{"compound": "tetragonal gallium hydride (Ga₅H₉)", "space_group": "No. 107", "system": "at 2 GPa", "method": "rev-vdW-DF2", "median photon energy hν for optical transitions [eV]": 4.396}